## gaseous SF2Br⁺, singlet, cation of: bromodifluorosulfur
ωB97X-D3(BJ) results
harm. freq. (mode 1/6, ascending): 254 cm^-1
harm. freq. (mode 2/6, ascending): 287 cm^-1
harm. freq. (mode 3/6, ascending): 426 cm^-1
harm. freq. (mode 4/6, ascending): 527 cm^-1
harm. freq. (mode 5/6, ascending): 936 cm^-1
harm. freq. (mode 6/6, ascending): 945 cm^-1

## silicon, S_Si-Al_Si, charge 0, spin 1/2, about Cs symmetry
HSE06 results
total spin population on the Al atoms: 0.01 electrons
total spin population on the S atoms: 0.06 electrons
total spin population on the Si atoms: 0.92 electrons

## CaCu₅ (P6/mmm), r2SCAN structure
HSE06 + Boltzmann transport with a constant mean free path results
remark: the same calculation in r2SCAN missed its lab check
ordinary Hall coefficient for B ∥ a and ω_cτ ≪ 1 at 295 K (R_H < 0 for electrons): -1.06 ×10⁻¹⁰ m³/C
ordinary part of the weak-field Hall coefficient at 295 K for H//c (R_H < 0 if electron-like): -2.50 ×10⁻¹⁰ m³/C
ordinary R_H at 295 K (low-field limit, directional average, negative if electron-like): -1.54 ×10⁻¹⁰ m³/C

## reaction WBr5(g) + 3/2 Si3H8(g) → WSi2(s) + 5/2 SiBr2(g) + 6 H2(g)
ωB97M-V with measured sublimation enthalpies and rev-vdW-DF2's formation energy of the solid results
remark: this method missed its lab check
reaction enthalpy at 298 K: -2.16 eV

## amorphous In-Ga-Zn oxide (In:Ga:Zn = 1:3:6), Zn atom (neighbours O at 1.89, 1.95 and 2.00 Å; H at 1.67 Å; nearest metal Zn at 3.01 Å; 1.67 Å from the defect) at an O vacancy holding one H (charge 0; as H on metal; the missing O was bonded to 1 In, 2 Ga and 1 Zn; nearest metals Ga at 1.7 Å, Ga at 1.9 Å, Zn at 1.9 Å, In at 2.6 Å and Ga at 3.2 Å)
LAK on r²SCAN geometries results
remark: a learned potential made the glass; this form is never the stable one in HSE06
spin-up minus spin-down s-electron count in the atomic PAW sphere: 0.008 electrons
p-projected spin density integrated over the atomic PAW sphere: 0.013 electrons
d spin density integrated over the atom's PAW sphere: 0.014 electrons

## adsorbed atomic V on Al-terminated Al₃V(101) (D0_22 structure), ideal cut, lowest-energy termination
PBEsol + transition-state theory with r²SCAN vibrations results
remark: the same calculation in r2SCAN missed its lab check on pure metals' adatoms; its lowest form is V on Al's site plus Al adatom; uses lower magnetic states in which it wasn't relaxed; this ideal face wouldn't be stable in equilibrium
log10 of the defect diffusion coefficient along [010] in cm²/s at 300 °C: -14.7
log10 of the surface-layer thickness–diffusivity product for mass transport (δD, cm^3 s^-1), 100 °C, along [010], at exact stoichiometry: -32.8
log10 of the surface-layer thickness–diffusivity product for mass transport (δD, cm^3 s^-1), 300 °C, along [010], at exact stoichiometry: -24.9
log10 of the surface-layer thickness–diffusivity product for mass transport (δD, cm^3 s^-1), 400 °C, along [010], at exact stoichiometry: -22.7

## bare Mo(110), reaction Mo(PhEt)2 → C16H19Mo* + H* (by C-H scission; Mo(PhEt)2 = bis(ethylbenzene)molybdenum) at a full inhibitor layer of acetic acid (bound by AcOH → C2H3O* + O* + ½ H2; 3.9 per nm²), less one molecule per cell,, 1.54 nm² cell
r²SCAN+rVV10 results
remark: not checked against measurements; the inhibitors move aside, over an unknown barrier
reaction energy from the separated reactants to the adsorbed products: -1.94 eV

## SiCl₄ on an initially clean, non-crystalline HfO₂ surface, coverage 0.84 per nm², reacted: split into SiCl2 (on O) and 2 × Cl (on Hf), 2 Si-Cl bonds opened
r²SCAN+rVV10 results
remark: not checked against measurements; one small patch, and a learned potential made the glass; other products may be lower
reactive adsorption energy E_ads vs. gas-phase adsorbate (more negative = stronger binding): -3.28 eV

## reaction Sc(Me-amd)3(g) + 3 Al(C2H5)3(g) → Al3Sc(s) + 3 CH3CHNCH3(g) + 9 C2H4(g) + 3 HCN(g) + 6 H2(g), Me-amd: N,N'-dimethylacetamidinate
rev-vdW-DF2 results
remark: this method missed its lab check, putting depositions too far uphill
ZPE-uncorrected reaction energy (electronic energies only): 16.09 eV
Δ_rG at 200 °C, p_i = 1 bar for every gas: 3.20 eV
Δ_rG at 300 °C, p_i = 1 bar for every gas: 0.92 eV
Δ_rG at 400 °C, p_i = 1 bar for every gas: -1.33 eV

## reaction of H₂SO₄ with Si(OH)₃–OSi(OH)₃ (model compound for SiO₂) that cleaves the Si–O linkage in aqueous solution, 3 further explicit waters, etchant at 1 mol/L, its parts already together, associative path
ωB97M-V/SMD//B3LYP-D4 results
remark: this method missed its lab check
gas-phase electronic energy term in the Gibbs free energy barrier ΔG‡ at 25 °C: -40.3 kJ mol⁻¹
implicit-solvent correction to the activation free energy at 25 °C: 35.2 kJ mol⁻¹
ΔZPVE term in ΔG‡ (25 °C): 7.6 kJ mol⁻¹
thermal enthalpy term ΔH‡_therm of the Gibbs energy of activation at 25 °C: -4.8 kJ mol⁻¹
entropy term (-TΔS) of the free energy barrier at 25 °C: 65.9 kJ mol⁻¹

## parallel bilayer heterojunction with GaSe beneath HfSe₂ sliding into the AbbA CaB state from the AbbA BcA state, sites lettered from the bottom, anions in capitals, strained to a common lattice
rev-vdW-DF2 results
remark: not checked against measurements
in-plane lattice constant: 3.759 Å
change in the potential step ΔV = V(vacuum above) − V(vacuum below): 98.6 mV
switchable 2D polarization (half the absolute change in out-of-plane dipole moment per unit area): 0.436 pC/m

## gas-phase reaction GeMe3Et → GeMe2Et + Me
ωB97M-V//PBE0-D3(BJ) results
bond-breaking enthalpy at 298 K: 337.2 kJ mol⁻¹
reaction free energy at 298 K and 1 bar: 287 kJ mol⁻¹
reaction free energy at 500 K and 1 bar: 253 kJ mol⁻¹
reaction free energy at 700 K and 1 bar: 219 kJ mol⁻¹

## InGaZnO4 (P2/m), Si on Ga's site next to a vacancy of Zn, Ga and Zn ordered in rows, charge -1, C1 symmetry, local vibrational mode: the highest of 4, mainly a stretch of O-Si
HSE06 at r²SCAN's lattice results
remark: its lab check passed, but had no case like this
ω_harm: 959 cm^-1

## MnI(CO)₄⁺ + CO + 2e⁻ channel in electron ionization of gas-phase MnI(CO)₅
PBE0-D3(BJ)//ωB97X-D3(BJ) results
remark: not checked against measurements; a ground state's spin is unsure
minimum energy thermochemically required for the reaction at 0 K: 9.35 eV

## gas-phase dissociative ionization e⁻ + Sc(SiMe3)Cl2 → ScCl2⁺ + SiMe3 + 2 e⁻
r²SCAN-D4//ωB97X-D3(BJ) results
remark: not checked against measurements
minimum energy thermochemically required for the reaction at 0 K: 9.11 eV

## CuAu-I GaAlAs₂, Pb_Al, an ordered alloy
r²SCAN with HSE06 band edges results
remark: this method missed its lab check
max. stable charge state q: 1 e

## electron-impact ion-pair formation from gas-phase P(SH)₂ yielding P(SH)⁺ and SH⁻
PBE0-D3(BJ)//ωB97X-D3(BJ) results
remark: not checked against measurements
minimum energy thermochemically required for the reaction at 0 K: 8.97 eV

## amorphous mixed oxide of indium, gallium and zinc in the atomic proportions 10:1:1, O atom (bonded to 3 In and 1 Ga; 2.83 Å from the defect) (the lower in coupling of 2 such) at an O vacancy holding one H (charge +1; as H on metal; the missing O was bonded to 4 In; nearest metals In at 2.0 Å, In at 2.3 Å, In at 2.6 Å, In at 2.7 Å and Ga at 3.4 Å)
HSE06 on r²SCAN geometries results
remark: such values missed their lab check; a learned potential made the glass
¹⁷O quadrupolar coupling constant C_Q: -2.95 MHz

## gas-phase reaction InH2(OiPr) → InH2(OH) + propene
CCSD(T)//PBE0-D3(BJ) results
remark: not checked against measurements
enthalpy of activation, ΔH‡, at T = 298 K for one step: 254.1 kJ mol⁻¹

## a Ge vacancy near the interface of pseudomorphic Si0.5Ge0.5 on Si(001), 3.5 Å into the Si0.5Ge0.5 from interface 1, at a site bonded to 2 Ge + 2 Si
r2SCAN results
remark: one site in one model; shallow levels aren't counted; a nearby site is lower; a lower state of another sort isn't counted
preferred charge state in the p-type limit (Fermi level at the Si₀.₅Ge₀.₅ VBM): 0.00 e
q (E_F at Si₀.₅Ge₀.₅ CBM): -2 e

## Si–O bond-breaking reaction with two HF in aqueous etching of SiO₂, modeled by the SiF₃-OSiH₃ cluster, 3 further explicit waters, etchant at 1 mol/L, its parts already together, an alternative to the lowest path found, associative path
PBE0-D3(BJ)/SMD//B3LYP-D4 results
remark: this method missed its lab check
Gibbs free energy barrier at 25 °C (largest rise from the reactants or any preceding minimum): 46.0 kJ mol⁻¹

## phosphosilicate glass (PSG) with P:Si = 1:8 (Si₃₂P₄O₇₄ model), reaction P=O + NH3 → P(NH2)-OH of one molecule with one P=O bond, at one 1.45 Å bond picked for a low transition state and for a low product, with the attacked P bonded to 4 O, and the double bond's O to 1 P, at the transition state
r²SCAN+rVV10 results
remark: the glass is a bond-switching model
ν_imag (rest of the glass frozen): 1322 cm^-1
distance from the attacked P to the double bond's O: 1.54 Å
interatomic distance from the attacked P center to the N of the reacting molecule: 1.89 Å
N(molecule)–H(transferred) distance: 1.31 Å
distance from the double bond's O to the transferred H: 1.23 Å

## Σ13(320) symmetric tilt boundary about [001] in face-centered cubic gold
r²SCAN + Landauer transport results
remark: this method missed its lab check
area-normalized resistance: 0.146 fΩ m²
mean probability of electron backscattering at the interface: 11.6 %
area-normalized Landauer conductance: 0.7934 ×10¹⁵ S/m²

## 1H-WSe₂ monolayer, free-standing, with two side-by-side Se vacancies in the upper Se plane and one Ag atom, at the transition state for passing through
r²SCAN+rVV10 results
h above the central plane of the sheet: -1.69 Å
Bader charge of Ag: 0.06 e
Hirshfeld spin population of Ag, N↑ − N↓: 0.04 μ_B
net magnetic moment (spin): 1 μ_B
minimum Ag–Se separation: 2.34 Å
minimum Ag–W separation: 2.61 Å

## Mo-for-Ta substitution in amorphous Ta₄N, mean over sites
r2SCAN results
remark: not checked against measurements; a learned potential made the glass; sites were chosen for an easy hop of the host's atom
ΔE‡ for the hop into a neighboring Ta vacancy: 1.08 eV

## pristine anatase TiO₂(101), ordered monolayer of the carboxylic acid C7H6O2 (R-COOH → RCOO* + H*, R = phenyl, H* on a surface anion)
optB88-vdW on rev-vdW-DF2 geometries results
remark: not checked against measurements; a small difference, which magnifies errors
ΔE_rxn per additional molecule for a coverage change from 2.58 to 3.45 nm⁻² (exothermic if negative): -1.9 eV

## amorphous GaZnO_x (Ga/Zn = 1/1), Ga atom (bonded to 4 O; 3.96 Å from the defect) at an O vacancy (charge +2; the missing O was bonded to 2 Ga and 2 Zn; nearest metals Ga at 1.8 Å, Ga at 2.4 Å, Zn at 2.5 Å, Zn at 2.8 Å and Zn at 2.8 Å)
HSE06 on r²SCAN geometries results
remark: such values missed their lab check; a learned potential made the glass; includes a lasting rearrangement of the glass
nuclear quadrupole coupling constant C_Q of ⁷¹Ga: -15.4 MHz

## bilayer of PtSSe (S-Pt-Se from the bottom) on H-MoTe2 in AbA BaC stacking, sites lettered from the bottom, anions in capitals, strained to a common lattice
r²SCAN+rVV10 results
remark: not checked against measurements
d_int (distance between the layers' facing atomic planes): 3.234 Å
electrostatic potential difference (vacuum above minus vacuum below): 424.3 mV
in-plane rigid-layer mode frequency: 15.2 cm^-1
rigid-layer LBM frequency: 26.9 cm^-1
net electron gain of the top layer from the bottom layer: 9.47 ×10¹² cm⁻²

## aluminum nitride, Clᵢ, charge +1
HSE06 (partly with r²SCAN force constants) + T-matrix results
remark: not checked against measurements; the defect's scattering is probably a little low; a weak resonance can come from the cell's size
resonance frequency for phonon scattering: 4.1 THz

## a-Ta₂O₅ with a surface OH coverage of 4.7 per nm², reaction O-H* + MoO2Cl2 → O-MoO2Cl* + HCl at a full inhibitor layer of bis(dimethylamino)dimethylsilane (bound by SiMe2(NMe2)2 + H* → SiC4H12N* + C2H7N; 3.1 per nm²), less one molecule per cell,, 1.27 nm² cell
rev-vdW-DF2//r²SCAN+rVV10 results
remark: not checked against measurements; one patch of a glass that a learned potential made; the slab has a lower form
transition-state level, with the zero of energy at the separated reactants: 0.06 eV
E_a from the adsorbed state: 0.46 eV
ΔE‡ shift of the TS level by the inhibitor (inhibited − uninhibited, best site on each): 1.20 eV
reaction energy from the separated reactants to the adsorbed products: -0.40 eV
overall reaction energy, separated reactants to separated products: -0.17 eV

## dissociation of gaseous AlCl(PH₃)⁻ into AlCl⁻ and PH₃
ωB97M-V//ωB97X-D3(BJ) results
remark: not checked against measurements
0 K dissociation energy: 0.11 eV

## decomposition of chemisorbed or physisorbed CHNH to surface-bound HCN and H on Si/Ti-terminated Ti₅Si₃(0001)
rev-vdW-DF2 results
remark: not checked against measurements; the program warned about an electronic state
reaction energy for separately adsorbed reactants and products: -1.72 eV